DFT results

rev-vdW-DF2 gives the reaction SiN(CH3)2* + H* → HN(CH3)2* + Si* on Si-terminated C49-TiSi2(021) (axes a < c < b) (remark: the saddle is only one stage's, and another may be higher; DFT didn't follow the whole path) a d_TS(N-Si), breaking bond of 2.90 angstrom, a transition-state N–H distance for the bond being formed of 1.02 angstrom, a transition-state imaginary-mode wavenumber with immobile slab atoms, sign dropped of 105 cm^-1, a net atomic Bader charges summed over the adsorbate in the transition state of -0.06 e and a zero-point energy contribution to the forward activation barrier of 0.12 eV.